{"formula": "SiO2 (amorphous, 4.1 surface F per nm²)", "case": "Hf atom (bonded to 11 C and O, and to F of the surface) of intact adsorbed Hf(MeCp)2Me(OMe), surface coverage 0.69 nm⁻²", "xc": "r²SCAN ΔSCF on r²SCAN+rVV10 geometries", "remark": "its lab check passed, but had no case like this; one small patch, and a learned potential made the glass; the surface is metastable, as it has a lower form; partly dissociated, with a bond stretched by over 18%; its calibration, in a metal, may not carry over; less sure for a transition metal in a compound", "BE(Hf 4f7/2) relative to E_vac of the surface prior to adsorption (single-line experimental calibration) [eV]": 21.82}
{"formula": "clean m-HfO2(-111)", "case": "surface Hf atom (bonded to 5 O, and to F of the adsorbate; 1.0 Å below the adsorbate-free surface's top heavy atom) beside the adsorbed product of the step WF5* → WF4* + F* (earlier: WF6 dissociates at its bond to F), surface coverage 0.76 nm⁻²", "xc": "r²SCAN ΔSCF on r²SCAN+rVV10 geometries", "remark": "its lab check passed, but had no case like this; its calibration, in a metal, may not carry over; the product may have lower forms; less sure for a transition metal in a compound", "BE(Hf 4f7/2) relative to E_vac of the surface prior to adsorption (single-line experimental calibration) [eV]": 22.02}
{"formula": "NH2-, OH- and NH-terminated amorphous Si2N2O (1.7, 3.4 and 3.4 per nm², respectively)", "case": "Hf atom (bonded to 4 N, and to O of the surface) of intact adsorbed Hf(NMe2)4, surface coverage 0.85 nm⁻²", "xc": "PBEsol ΔSCF on r²SCAN+rVV10 geometries", "remark": "its lab check passed, but had no case like this; one small patch, and a learned potential made the glass; the surface is metastable, as it has a lower form; its calibration, in a metal, may not carry over; less sure for a transition metal in a compound", "BE(Hf 4f7/2) relative to E_vac of the surface prior to adsorption (single-line experimental calibration) [eV]": 19.96}
{"formula": "hydroxylated m-ZrO2(-111) at a bridging OH coverage of 4.5 nm⁻²", "case": "Hf atom (bonded to 3 N and 2 C, and to 2 O of the surface) of intact adsorbed HfCp(NMe2)3, surface coverage 0.75 nm⁻²", "xc": "r²SCAN ΔSCF on r²SCAN+rVV10 geometries", "remark": "its lab check passed, but had no case like this; partly dissociated, with a bond stretched by over 18%; its calibration, in a metal, may not carry over; at best metastable, as a reacted form is lower; a bond of the surface opens; less sure for a transition metal in a compound", "BE(Hf 4f7/2) relative to E_vac of the surface prior to adsorption (single-line experimental calibration) [eV]": 20.65}
{"formula": "Ru(0001) surface with a monolayer of hydrogen adsorbed at fcc hollow sites", "case": "Hf atom (in a molecule with no bond to the surface; bonded to 4 I) of intact adsorbed HfI4, surface coverage 0.99 nm⁻²", "xc": "RPBE ΔSCF on r²SCAN+rVV10 geometries", "remark": "its lab check passed, but had no case like this; its calibration, in a metal, may not carry over; a charge-transfer final state, so the main line may lie higher; less sure for a transition metal in a compound", "Hf 4f7/2 core-level binding energy relative to E_F (calibrated against one experimental peak) [eV]": 16.35}